Simulation summary

Compound  Case  Theory  Remark  Result
(0001) surface of β-Si₃N₄ bearing 6.0 NH₂ and 6.0 NH per square nanometer  band of the twist of NH2 bonded to two Si (mixed with the Mo-N stretch of N bonded to Mo and Si; one mode per cell) at the reacting site before the step N-MoF5* + NH3 → N-MoF4(NH2)* + HF (earlier: MoF6 binds at N-H and loses F as HF; one surface proton had also moved), simulation cell of 1.5 nm²  r²SCAN+rVV10  such values missed their lab check in r2SCAN+rVV10  harmonic wavenumber 1151 cm-1
germanium (100)-(2×1) surface with one OH group and one hydrogen atom per dimer and the groups lined up on one side of the row  band of the bend of OH bonded to Ge (4 modes per cell) at the reacting site before the step O-H* + HfCl4 → O-HfCl3* + HCl, simulation cell of 1.3 nm²  r²SCAN+rVV10  -  harmonic wavenumber of the band's lowest mode 925 cm-1; harmonic wavenumber of the band's highest mode 955 cm-1
amorphous In-Ga-Zn oxide (In:Ga:Zn = 3:1:2)  O atom (bonded to 2 In and 2 Zn at 1.94 to 2.63 Å), defect-free, quenched sample 4  LAK on r²SCAN geometries  such values missed their lab check; a learned potential made the glass  quadrupole coupling C_Q of ¹⁷O -2.46 MHz
amorphous mixed oxide of indium, gallium and zinc in the atomic proportions 1:3:6  metal with a share of the trapped electrons at an O vacancy holding one H (charge -1; with two electrons trapped on metals)  HSE06 ΔSCF on r²SCAN geometries  not checked against measurements; a learned potential made the glass; without the cell's charged background, about 0.2 eV higher per unit of positive charge; most sites may ionize in a larger cell; some sites include a lasting rearrangement of the glass; most sites are probably less stable than at charge +1  core-level Zn 2p binding-energy shift (relative to its element's mean in the defect-free film, mean over 9 sites where that is Zn) -0.19 eV; core-level Zn 2p binding-energy shift (relative to its element's mean in the defect-free film, lowest of 9 sites where that is Zn) -0.89 eV; core-level Zn 2p binding-energy shift (relative to its element's mean in the defect-free film, highest of 9 sites where that is Zn) 0.33 eV
bare amorphous InGaZnO4  C atom (bonded to 3 H and N; one of 8 alike) of intact adsorbed Ti(NMe2)4, coverage 0.86 per nm²  HSE06 ΔSCF on r²SCAN+rVV10 geometries  not checked against measurements; one small patch, and a learned potential made the glass; at best metastable, as a reacted form is lower  core-level C 1s binding-energy shift (relative to C bonded to 3 H and N in gaseous Ti(NMe2)4) 0.34 eV
pseudomorphic Ru on Au(110)  1 monolayer  r²SCAN+rVV10  -  work function 4.23 eV; shortest distance from the first layer to substrate Au 2.71 Å; Bader charge per atom of the first layer 0.34 e; magnitude of the top layer's Hirshfeld spin moment per atom 2.44 μB; top layer's d-band centre relative to the Fermi level -1.32 eV
amorphous SiO₂ with 4.1×10¹⁴ OH/cm²  bis(tert-butylimido)bis(dimethylamido)molybdenum adsorbed on a full inhibitor layer of butylphosphonic acid (bound by BuPO3H2 + OH* → PC4H10O3* + H2O; 3.4 per nm²), less one molecule per cell,, 1.45 nm² supercell, gas pressure 10 Pa  transition-state theory on optB88-vdW//r²SCAN+rVV10  not checked against measurements; one patch of a glass that a learned potential made; the slab has a lower form; with estimated vibrations  log10 of the equilibrium fractional coverage by the intact molecule, ignoring reactions (250 °C) -1.5
amorphous mixed oxide of indium, gallium and zinc in the atomic proportions 1:1:4  In atom (bonded to 5 O; 3.93 Å from the defect) at interstitial H (charge -1; as H on metal; nearest metals Ga at 1.6 Å, Zn at 2.6 Å, Zn at 2.9 Å, Zn at 3.0 Å and Zn at 3.0 Å)  r2SCAN  such values missed their lab check, which had only other elements; a learned potential made the glass; usually not the lowest form at this charge; the sign means little, as η is near 1  quadrupole coupling C_Q of ¹¹⁵In 247 MHz; field-gradient asymmetry η 0.92
non-crystalline In-Zn oxide of metal composition In:Zn = 1:2  Zn atom (bonded to 4 O; 3.88 Å from the defect) at an O vacancy (charge +2; the missing O was bonded to 3 In and 2 Zn; nearest metals Zn at 2.2 Å, In at 2.4 Å, In at 2.4 Å, Zn at 2.4 Å and In at 2.6 Å)  r2SCAN  such values missed their lab check; a learned potential made the glass  quadrupole coupling C_Q of ⁶⁷Zn 22.8 MHz; field-gradient asymmetry η 0.44
SiHOCH(CH2N(CH3)2)(CH3) adsorbed on Ni/Si-terminated NiSi(010) (axes b < a < c)  -  RPBE//rev-vdW-DF2  the same calculation in rev-vdW-DF2 missed its lab check  formation energy (against CH4(g), NH3(g), H2O(g), SiH4(g) and H2(g)) 4.92 eV
gaseous SiCl3  name: silicon trichloride  ωB97M-V//ωB97X-D3(BJ)  -  change in the cation's energy on relaxing from the neutral's geometry -1.29 eV; change in the anion's energy on relaxing from the neutral's geometry -1.04 eV
O-covered TiN(111) (1 ML O in the sites the next N layer would occupy), 1/3 of the O carrying H  tricarbonyl(cycloheptatriene)molybdenum adsorbed, 0.93 nm² supercell, gas pressure 10 Pa  transition-state theory on r²SCAN+rVV10  not checked against measurements  log10 of the equilibrium fractional coverage by the intact molecule, ignoring reactions (250 °C) -5.7
non-crystalline In₂O₃  O atom (bonded to 3 In; 2.71 Å from the defect) at an O vacancy holding two H (charge 0; as two H on metals; the missing O was bonded to 4 In; nearest metals In at 1.8 Å, In at 2.4 Å, In at 2.5 Å, In at 3.1 Å and In at 3.7 Å)  HSE06 on r²SCAN geometries  such values missed their lab check; a learned potential made the glass  quadrupole coupling C_Q of ¹⁷O 5.14 MHz
initially bare anatase TiO2(101), after replacing 7.8 O per nm² by 2 F each  reaction O(surface) + 2 HF(g) → 2 F(surface) + H2O(g), 1.16 nm² cell  RPBE//r²SCAN+rVV10  not checked against measurements; a rebuilt layer, which a real surface needn't reach  mean reaction energy (from zero up to this coverage) -0.95 eV; mean reaction energy (from 5.2 per nm² up to this coverage) -0.75 eV
Cl loss from WF₂Cl₄⁺ to give WF₂Cl₃⁺ in the gas phase  -  ωB97M-V//ωB97X-D3(BJ)  not checked against measurements  dissociation energy at 0 K 0.57 eV
Si-terminated ZrSi₂(021) with one Zr atom 4.3 Å below the surface replaced by B  axes c < a < b, B relaxes off the site  rev-vdW-DF2  this method missed its lab check on pure metals; metastable, as a structure with a displaced host atom lies lower; reference state: a host atom moved far off its site; reference state: metastable, as the impurity lies lower away from the site  segregation energy (from the like site 4.6 Å deep, negative if this site is favored) -0.44 eV
amorphous Al₂O₃ with 7.2×10¹⁴ OH/cm²  reaction [C4H9O3P]H* + MoO2Cl2 → [C4H9O3P]MoO2Cl* + HCl at a full inhibitor layer of butylphosphonic acid (bound by BuPO3H2 + OH* → PC4H10O3* + H2O; 5.4 per nm²), less one molecule per cell,, 1.11 nm² supercell, gas pressure 10 Pa  transition-state theory on ωB97M-V//r²SCAN+rVV10  not checked against measurements; no saddle was found; one patch of a glass that a learned potential made; the products lie above the transition state; the reference layer relaxed to a lower form; the slab has a lower form; with estimated vibrations  log10 of the reaction probability per collision (400 °C) -1.9
gas-phase dissociative electron attachment e⁻ + AlMe(hfac) → Al(hfac) + CH3⁻  hfac: hexafluoroacetylacetonato  r²SCAN-D4//ωB97X-D3(BJ)  not checked against measurements  thermochemical threshold energy at 0 K 3.24 eV
gaseous SiCpCl3⁻  doublet, anion of: trichloro(cyclopentadienyl)silane  ωB97X-D3(BJ)  -  lowest Hirshfeld spin population on one Cl atom 0.05; highest Hirshfeld spin population on one Cl atom 0.19
O vacancy with two H inside, in amorphous InGaZnO (cation ratio In:Ga:Zn = 1:2:1)  averaged across sites  HSE06 + transition-state theory with r²SCAN prefactors  a learned potential made the glass; not checked against measurements  log10 of the lowest-barrier hop's rate per second (charge 0, H moves among the metals, at 100 °C) 4.0; log10 of the lowest-barrier hop's rate per second (charge 0, H moves among the metals, at 250 °C) 6.5; log10 of the lowest-barrier hop's rate per second (charge 0, H moves among the metals, at 400 °C) 7.9
elemental silicon  Cᵢ-In(Si) complex, charge 0, spin 1/2, about Cs symmetry, nucleus: Si with 4 Si at 2.33 to 2.36 Å, 3.41 Å from the atom with the most spin, mean of 2 alike  PBEsol on HSE06 geometries  sensitive to the k-mesh  net spin on the atom (in its Voronoi cell) 0.031 electrons
N₂H₄/β-Ga₂O₃(010) adsorption system, bare surface  0.73 intact molecules per nm²  r²SCAN+rVV10  the surface is metastable, as it has a lower form  net Bader charge on the adsorbate 0.22 e; vacuum level shift on adsorption -1.18 eV
Cu atom adsorbed on the surface of a freestanding 1T-HfS₂ monolayer  -  r²SCAN+rVV10  depends on the cell's size; not checked against measurements  binding energy of the free neutral atom to the sheet (positive if bound) 2.92 eV
2H-tungsten disulphide  Cr(W), Δμ_i = 0 for all elements, relative to the elemental phases  r²SCAN+rVV10 with HSE06 band edges  not checked against measurements  formation energy with Fermi level in mid gap 0.90 eV; most stable charge with Fermi level in mid gap 0.00 e